| Formula | System | Functional | Remark | Result |
|---|---|---|---|---|
| reaction [Fe(NH2OH)(H2O)5]²⁺ + NH2OH ⇌ [Fe(NH2OH)2(H2O)4]²⁺ + H2O in aqueous solution | ligand, in any protonation state: hydroxylamine | ωB97M-V/C-PCM//B3LYP-D4 with no outer waters | the same calculation in ωB97M-V/SMD missed its lab check | log10 of the binding constant at 25 °C 0.2 |
| ligand-exchange equilibrium [Ca(H2O)9]²⁺ + NH2OH ⇌ [Ca(NH2OH)(H2O)7]²⁺ + 2 H2O in water | ligand, in any protonation state: hydroxylamine | LC-ωPBE-D3(BJ)/SMD//B3LYP-D4 with no outer waters | the same calculation in ωB97M-V/SMD missed its lab check; the method's mean absolute error on like measurements is 8.8 log units | log10 of the binding constant at 25 °C 2.1 |
| [Ni(H2O)6]²⁺ + C5H7NO4²⁻ = [Ni(C5H7NO4)(H2O)3] + 3 H2O (aqueous) | ligand, in any protonation state: L-glutamate | PBE0-D3(BJ)/SMD//B3LYP-D4 with no outer waters | the same calculation in ωB97M-V/SMD missed its lab check; the method's mean absolute error on like measurements is 8.8 log units | log10 of the binding constant at 25 °C 22.8 |
| aqueous reaction of [Cu(H2O)4]⁺ with C2H3N3 to form [Cu(C2H3N3)(H2O)2]⁺ and 2 H2O | ligand, in any protonation state: 1,2,3-triazole | ωB97M-V/SMD//B3LYP-D4 with no outer waters | this method missed its lab check; the method's mean absolute error on like measurements is 8.1 log units | log10 of the binding constant at 25 °C 4.9; standard Gibbs energy of reaction at 25 °C -27.9 kJ/mol |
| solution-phase equilibrium CH2N5⁻ + [Fe(H2O)6]²⁺ ⇌ [Fe(CH2N5)(H2O)5]⁺ + H2O (solvent: water) | ligand, in any protonation state: 5-aminotetrazolate | ωB97M-V/C-PCM//B3LYP-D4 with no outer waters | the same calculation in ωB97M-V/SMD missed its lab check | log10 of the binding constant at 25 °C 6.3 |
| aqueous-phase complex formation equilibrium [Fe(H2O)6]³⁺ + C3H3N2⁻ ⇄ [Fe(C3H4N2)(OH)(H2O)4]²⁺ + H2O | ligand, in any protonation state: imidazole | ωB97M-V/C-PCM//B3LYP-D4 with no outer waters | the same calculation in ωB97M-V/SMD missed its lab check | log10 of the binding constant at 25 °C 40.6 |
| complexation equilibrium [Ni(C3H2O4)(H2O)4](aq) + C3H2O4²⁻(aq) ⇌ [Ni(C3H2O4)2(H2O)2]²⁻(aq) + 2 H2O | ligand, in any protonation state: malonate | PBE0-D3(BJ)/SMD//B3LYP-D4 with no outer waters | the same calculation in ωB97M-V/SMD missed its lab check; the method's mean absolute error on like measurements is 8.8 log units | log10 of the binding constant at 25 °C 9.6 |
| C2H4NO2⁻ binding to [Ru(H2O)6]³⁺ in water to give [Ru(C2H4NO2)(H2O)4]²⁺ with release of 2 H2O | ligand, in any protonation state: acetohydroxamate | PBE0-D3(BJ)/SMD//B3LYP-D4 with no outer waters | the same calculation in ωB97M-V/SMD missed its lab check; the method's mean absolute error on like measurements is 8.8 log units | log10 of the binding constant at 25 °C 34.0 |